Calculated properties

orthorhombic PdAuSn8 [C222, No. 21] was studied in GGA-PBEsol, where its K0 equals 65 GPa.
Within PET-OMat-S (machine-learned potential), cubic Cd4TeS3 [Pm-3m, No. 221] is found to have a K0 of 61 GPa.
Within SevenNet-l3i5 (machine-learned potential), orthorhombic Cs3HF2 [Immm, No. 71] is found to have a K0 of 12 GPa.
orthorhombic Ti2FeCo2Ga [Cmcm, No. 63] was studied in SevenNet-0 (machine-learned potential), where its K0 equals 159 GPa.
Within MACE-MPA-0 (machine-learned potential), monoclinic ScMnAu4 [C2/m, No. 12] is found to have a K0 of 121 GPa.
Within rigid-ion Morse (force field), rhombohedral CoNiZr2O6 [R3, No. 146] is found to have a K0 of 152 GPa.
Within MACE-MPA-0 (machine-learned potential), orthorhombic HfZrAl [Ima2, No. 46] is found to have a K0 of 107 GPa.
Within GGA-PBE, rhombohedral In2CTe [R3m, No. 160] is found to have a K0 of 45 GPa.